We ran r2SCAN+rVV10 on Sn2CuO2Cl2 in C2/m, monoclinic and found that its density is 5.123 g/cc, its average distance from each atom to its closest neighbor is 2.179 Å, its lattice parameter along the a axis is 11.39 Å, its b lattice parameter is 3.584 Å, its cell parameter along the c axis is 7.693 Å and its ∠(a, c) of the conventional cell is 123.5 °. We ran r2SCAN meta-GGA on Cs3Na3H4F2 in Amm2, orthorhombic and found that its density is 3.058 g/cc, its average distance from each atom to its closest neighbor is 2.446 Å, its lattice parameter along the a axis is 5.818 Å, its b lattice parameter is 5.778 Å, its cell parameter along the c axis is 16.47 Å and its Cs–neighbour distance averaged over the 6 closest atoms is 2.974 Å. When RbGaTe2 in I4/mcm is calculated with HSE06 hybrid DFT, the density is 4.844 g/cc, the average distance from each atom to its closest neighbor is 2.880 Å, the lattice parameter along the a axis is 8.909 Å, the cell parameter along the c axis is 7.090 Å and the average nearest-neighbor distance at the 10-coordinate Rb site is 3.748 Å. We ran r2SCAN meta-GGA on Ta3NbPt in Cm, monoclinic and found that its density is 15.99 g/cc, its average distance from each atom to its closest neighbor is 2.765 Å, its lattice parameter along the a axis is 13.35 Å, its b lattice parameter is 4.672 Å, its cell parameter along the c axis is 2.788 Å and its ∠(a, c) of the conventional cell is 97.14 °. We ran r2SCAN meta-GGA on Y2Cu2Te in P-6m2, hexagonal and found that its density is 6.198 g/cc, its average distance from each atom to its closest neighbor is 2.789 Å, its lattice parameter along the a axis is 4.122 Å, its cell parameter along the c axis is 7.876 Å and its average nearest-neighbor distance at the 3-coordinate Cu site is 2.380 Å. We ran r2SCAN+D3(BJ) on Nb3MoS8 in R3m, rhombohedral and found that its density is 4.612 g/cc, its average distance from each atom to its closest neighbor is 2.435 Å, its lattice parameter along the a axis is 6.595 Å, its cell parameter along the c axis is 18.10 Å, its Mo–neighbour distance averaged over the 6 closest atoms is 2.427 Å and its Nb–neighbour distance averaged over the 6 closest atoms is 2.462 Å. We ran HSE06 hybrid DFT on VTaO5 in C2/c, monoclinic and found that its density is 5.011 g/cc, its average distance from each atom to its closest neighbor is 1.760 Å, its lattice parameter along the a axis is 7.625 Å, its b lattice parameter is 8.157 Å, its cell parameter along the c axis is 7.489 Å and its ∠(a, c) of the conventional cell is 117.4 °. We ran r2SCAN+D3(BJ) on TaNbCS2 in C2/m, monoclinic and found that its density is 7.333 g/cc, its average distance from each atom to its closest neighbor is 2.328 Å, its lattice parameter along the a axis is 17.16 Å, its b lattice parameter is 3.273 Å, its cell parameter along the c axis is 5.676 Å and its ∠(a, c) of the conventional cell is 96.26 °. We ran r2SCAN meta-GGA on Cs2La2ZnCdS6 in Amm2 and found that its density is 4.100 g/cc, its average distance from each atom to its closest neighbor is 2.704 Å, its lattice parameter along the a axis is 11.22 Å, its b lattice parameter is 4.267 Å, its cell parameter along the c axis is 15.45 Å and its average distance from the S site to its first coordination shell is 2.582 Å. When BiInO3 (bismuth indate) in R3c, rhombohedral is calculated with r2SCAN meta-GGA, the density is 8.509 g/cc, the average distance from each atom to its closest neighbor is 2.159 Å, the lattice parameter along the a axis is 5.865 Å, the cell parameter along the c axis is 14.62 Å and the average nearest-neighbor distance at the 6-coordinate In site is 2.191 Å. We ran r2SCAN meta-GGA on Cs2TlCl5 in I4mm, tetragonal and found that its density is 3.612 g/cc, its average distance from each atom to its closest neighbor is 2.806 Å, its lattice parameter along the a axis is 7.782 Å, its cell parameter along the c axis is 9.830 Å and its average nearest-neighbor distance at the 5-coordinate Tl site is 2.540 Å. When V2WMo in Fm-3m, cubic is calculated with r2SCAN meta-GGA, the density is 11.04 g/cc, the average distance from each atom to its closest neighbor is 2.651 Å, the lattice parameter along the a axis is 6.123 Å and the average nearest-neighbor distance at the 8-coordinate V site is 2.651 Å.